DFT results

Formula & Case & Functional & Remark & Average bond length for the stretching mode [Å] & Cartesian IFC between the bonded atoms in the bond direction [eV/Å²] & Contribution of the assigned motion to the band [%] \\
\hline
a-SiO₂ with 4.1 surface OH sites per nm² & band of the symmetric N-C stretch of CH3 bonded to N (one mode per cell) at the reacting site after the step O-H* + O-Hf(C5H5)(NMe2)2* → (O)2Hf(C5H5)(NMe2)* + HNMe2 (earlier: HfCp(NMe2)3 binds at O-H and loses NMe2 as HNMe2), computational cell 1.5 nm² in area & r²SCAN+rVV10 & one small patch, and a learned potential made the glass; the product may have lower forms & 1.467 & 18.2 & 69 \\